{"formula": "Ir2TlAs2", "sg": "I4/mmm", "xc": "GGA-PBEsol", "calculated energy gap [eV]": 0.0}
{"formula": "CaYSc4O8(001)", "sg": "Pmn2_1", "xc": "r²SCAN", "γ_surf [J m⁻²]": 1.2}
{"formula": "Hf2MnIr", "sg": "Fm-3m", "case": "compare: mixture", "xc": "PBEsol against the same mixture relaxed again", "formation energy with respect to competing phases (PBEsol) [meV atom⁻¹]": -12}
{"formula": "Ga(OH)2F(11-1)", "sg": "P-1", "case": "against: InP", "xc": "band alignment (HSE06, as a correction to r2SCAN+rVV10)", "remark": "about 0.5 eV less on a face of like energy", "hybrid-functional (HSE06) hole barrier ΔEv from InP for the most stable surface [eV]": 4.56}